AlGaSb₂ (space group P3m1), neutral Sb-on-Ga antisite defect (Sb_Ga), 36-atom cell, from the pure elements; GGA-PBEsol (remark: doubtful); defect formation energy 1.4 eV
8H-ZnS, neutral Zn vacancy (V_Zn) (site 2 of 4), 48-atom cell, S-rich; r²SCAN; defect formation energy 2.7 eV
Mo₃WS₂Se₆ (space group Cm), neutral Mo vacancy (V_Mo) (site 1 of 3), 24-atom cell, from the pure elements; optB88-vdW (remark: doubtful: it includes the strain energy of another functional's geometry); defect formation energy 5.1 eV
ZnMgO₂ (space group P4̄m2), neutral O interstitial (Oᵢ), 32-atom cell, from the pure elements; MACE-MPA-0 (machine-learned potential); defect formation energy 1.2 eV
Al₃B₅N₈ (space group Cm), neutral N vacancy (V_N) (site 7 of 8), 32-atom cell, from the pure elements; r²SCAN; defect formation energy 6.7 eV
W2MoS4Se2 (space group P3m1), neutral Se vacancy (site 1 of 2), 36-atom cell, from the pure elements; LDA (remark: doubtful: it includes the strain energy of another functional's geometry); defect formation energy 2.9 eV
AlIn₂Sb₂As (space group P3m1), neutral As-on-In antisite defect (As_In) (next to 4 Sb), 24-atom cell, from the pure elements; SCAN (remark: doubtful: it includes the strain energy of another functional's geometry); defect formation energy 1.3 eV
L11 CuPt, neutral Pt vacancy (V_Pt), 32-atom cell, Cu-rich; GGA-PBEsol; defect formation energy 1.7 eV
CdMgSSe (space group P3m1), neutral S-on-Se antisite defect (S_Se), 36-atom cell, from the pure elements; revPBE (remark: doubtful: it includes the strain energy of another functional's geometry); defect formation energy -0.3 eV
Si₂CGe (space group P4̄m2), neutral Li interstitial (Liᵢ), 32-atom cell, from the pure elements; GGA-PBEsol; defect formation energy 0.4 eV
W₄Se₇Te (space group Cm), neutral W vacancy (V_W) (site 1 of 4), 24-atom cell, from the pure elements; vdW-DF-cx (remark: doubtful: it includes the strain energy of another functional's geometry); defect formation energy 4.2 eV
La2Al2I (space group P63/mmc), neutral I vacancy, 30-atom cell, from the pure elements; r²SCAN; defect formation energy 4.2 eV
In3Ga2PAs4 (space group Cm), neutral In vacancy (next to 3 As and 1 P), 30-atom cell, from the pure elements; MACE-MPA-0 (machine-learned potential); defect formation energy 2.3 eV
ZnCd₅O₆ (space group P3̄m1), neutral O vacancy (V_O) (site 1 of 3), 36-atom cell, from the pure elements; LDA (remark: doubtful: it includes the strain energy of another functional's geometry); defect formation energy 3.7 eV
SnCd₂GeO₆ (space group R3), neutral Cu interstitial (Cuᵢ), 40-atom cell, from the pure elements; GGA-PBE; defect formation energy 2.2 eV
AlZn₂Ni₃ (space group P4/mmm), neutral Zn-on-Al antisite defect (Zn_Al), 24-atom cell, from the pure elements; SevenNet-0 (machine-learned potential); defect formation energy 0.9 eV
PdIrTi₂Si₄ (space group Pm), neutral Ti-on-Ir antisite defect (Ti_Ir), 32-atom cell, from the pure elements; r²SCAN (remark: doubtful: it includes the strain energy of another functional's geometry); defect formation energy 0.0 eV
Zn₂CdMgO₄ (space group Pm), neutral H interstitial (Hᵢ), 32-atom cell, from the pure elements; PET-OMat-S (machine-learned potential); defect formation energy 0.5 eV
PbMgO₂ (space group P4mm), neutral Pb vacancy (V_Pb) (site 1 of 3), 24-atom cell, from the pure elements; TPSS (remark: doubtful: it includes the strain energy of another functional's geometry); defect formation energy 3.2 eV
AlInPAs (space group Pm), neutral Al interstitial (Alᵢ), 24-atom cell, from the pure elements; LDA (remark: doubtful: it includes the strain energy of another functional's geometry); defect formation energy 2.8 eV
CaCdF4 (space group R-3m), neutral Cd interstitial, 24-atom cell, from the pure elements; LDA (remark: doubtful: it includes the strain energy of another functional's geometry); defect formation energy 2.5 eV
Pd₆Si₂Ge (space group P3), neutral Pd vacancy (V_Pd) (4-fold site), 27-atom cell, from the pure elements; LDA (remark: doubtful: it includes the strain energy of another functional's geometry); defect formation energy 1.7 eV
rosiaite-type PbSb₂O₆, neutral Pb-on-Sb antisite defect (Pb_Sb), 27-atom cell, from the pure elements; PET-OMat-S (machine-learned potential); defect formation energy 3.5 eV
Al₂Au₂Th (space group P4/nmm), neutral Au-on-Th antisite defect (Au_Th), 30-atom cell, from the pure elements; optB86b-vdW (remark: doubtful: it includes the strain energy of another functional's geometry); defect formation energy 3.7 eV
Sn₄GeSi₇ (space group Pm), neutral Si vacancy (V_Si) (site 5 of 7), 24-atom cell, from the pure elements; AM05 (remark: doubtful: it includes the strain energy of another functional's geometry); defect formation energy 1.6 eV
BiSeI (space group Pnma), neutral I vacancy (V_I), 24-atom cell, from the pure elements; PET-MAD-S 1.6+D3(BJ) (machine-learned potential); defect formation energy 1.9 eV
Ge₃Si₂C (space group Cm), neutral Si vacancy (V_Si) (next to 2 C), 36-atom cell, from the pure elements; GGA-PBEsol; defect formation energy 1.9 eV
YLaO₃ (space group P3m1), neutral O vacancy (V_O) (3-fold site), 30-atom cell, from the pure elements; GGA-PBE (remark: doubtful: it includes the strain energy of another functional's geometry); defect formation energy 6.5 eV
SnCdO₃ (space group C2/m), neutral Cd vacancy (V_Cd), 30-atom cell, from the pure elements; GGA-PBE; defect formation energy 4.9 eV
HfSSe (space group P3m1), neutral Se vacancy (V_Se), 27-atom cell, from the pure elements; optB88-vdW (remark: doubtful: it includes the strain energy of another functional's geometry); defect formation energy 3.7 eV
AsFe2SbO6 (space group R3m), neutral Fe vacancy (6-fold site), 30-atom cell, from the pure elements; GGA-PBE; defect formation energy 4.0 eV
YN (space group F4̄3m), neutral Y vacancy (V_Y), 32-atom cell, Y-rich; rSCAN (remark: doubtful: it includes the strain energy of another functional's geometry); defect formation energy 9.3 eV